Calculated properties

rev-vdW-DF2 gives CH₃CH₂CHCH₂/Rh(111) a shortest bond from adsorbate C to surface Rh of 2.12 Å and a longest C-C bond length within the adsorbate of 1.52 Å.